Computed values

DFT (LDA) gives B2 AlPt (space group Pm-3m, No. 221) a density of states within about 0.4 eV of the Fermi energy of 0.339 states/eV per atom.
rev-vdW-DF2 gives TcCs2Cl4I2 (space group I4/mmm, No. 139) a density of states within about 0.4 eV of the Fermi energy of 0.869 states/eV per atom.